DFT results

crystal	symmetry	system	theory	calculated widest DOS gap near the Fermi level E$_{F}$ [eV]	calculated energy gap between occupied and unoccupied states [eV]
Zn$_{6}$S$_{5}$Se	P3m1	neutral Zn vacancy defect (Vac$_{Zn}$) (site 6 of 6), supercell of 36 atoms	GGA-PBEsol	1.689	0.000
HfSn$_{2}$S$_{5}$Se	P3m1	neutral S vacancy defect (Vac$_{S}$) (site 2 of 5), supercell of 36 atoms	r2SCAN+D3(BJ)	0.887	0.887